compound	symmetry	theory	B0 [GPa]
GeMoPt₂Si₂	#26	PBEsol	202